DFT results

optB88-vdW run on BaMnO3 (R3m) finished: largest local spin magnetic moment μ_spin = 2.540 μB; vs measured: BaMnO3 (hexagonal, P63/mmc): ordered moment 3 μB (for Mn, 1.8 K)
PBEsol+D3 run on MgInF5 (C2/c), neutral F vacancy (site 1 of 3), 28-atom cell (remark: doubtful: differences from other cells or methods may come from unequal k-meshes, smearings or other settings) finished: largest local spin magnetic moment μ_spin = 0.469 μB
LDA+U run on MnSnF6 (P-1, no. 2) finished: largest local spin magnetic moment μ_spin = 4.664 μB
BEEF-vdW run on PdCuF6 (R-3, no. 148), Au-on-Cu substitution, site fraction 1/4 finished: largest local spin magnetic moment μ_spin = 0.701 μB
r²SCAN run on UIn3 (Pm-3m), Ga substituting for In, 1 in 24 (remark: doubtful: the result may have an error that comes from the set-up or the analysis) finished: largest local spin magnetic moment μ_spin = 2.498 μB
LDA run on NiV2O6 (C2/c, no. 15) finished: largest local spin magnetic moment μ_spin = 1.515 μB
PBEsol+SOC run on RbGdO2 (R-3m, no. 166) finished: largest local spin magnetic moment μ_spin = 6.730 μB, highest atom-resolved orbital moment mL in absolute value = 0.020 μB
HISS run on MnNiF6 (R-3), (11-20) surface, 9.9 Å film finished: largest local spin magnetic moment μ_spin = 2.772 μB